When YAg3Te3 in P-31m (carriers: electrons) is calculated with full matrix elements in PBEsol, on HSE06's bands (remark: not converged), the μ_n computed using full matrix elements is 190 cm2/V·s. When BS in P-3m1 (carriers: electrons) is calculated with full matrix elements in PBEsol, on HSE06's bands, the μ_n computed using full matrix elements is 190 cm2/V·s. When tetragonal ordered Mg₀.₂₅Zn₀.₇₅Se in I-42m is calculated with full matrix elements in PBEsol, on HSE06's bands, the μ_n computed using full matrix elements is 600 cm2/V·s. When TlDySe2 in R-3m is calculated with full matrix elements in PBEsol, on HSE06's bands, the μ_n computed using full matrix elements is 22 cm2/V·s. When AlGeSe3 in R-3 (carriers: electrons) is calculated with full matrix elements in PBEsol, on HSE06's bands, the μ_n computed using full matrix elements is 810 cm2/V·s. We ran full matrix elements in PBEsol, on HSE06's bands on InGa3N4 in P63mc and found that its μ_n computed using full matrix elements is 1900 cm2/V·s. When orthorhombic NaB₃C in Pnma (carriers: electrons) is calculated with full matrix elements in PBEsol, on HSE06's bands, the μ_n computed using full matrix elements is 77 cm2/V·s. When cubic Th₃As₄ in I-43d (carriers: electrons) is calculated with full matrix elements in PBEsol, on HSE06's bands, the μ_n computed using full matrix elements is 570 cm2/V·s. We ran full matrix elements in PBEsol, on HSE06's bands on tetragonal CuBe₂BS₄ in I-42m (carriers: electrons) and found that its μ_n computed using full matrix elements is 550 cm2/V·s. We ran full matrix elements in PBEsol, on HSE06's bands on tetragonal CuCdZnAlTe₄ in I-4 and found that its μ_n computed using full matrix elements is 1400 cm2/V·s. When InGaO₃ II is calculated with full matrix elements in PBEsol, on HSE06's bands, the μ_n computed using full matrix elements is 360 cm2/V·s. When trigonal BaMgZnP₂ in P3m1 (carriers: electrons) is calculated with full matrix elements in PBEsol, on HSE06's bands, the μ_n computed using full matrix elements is 74 cm2/V·s.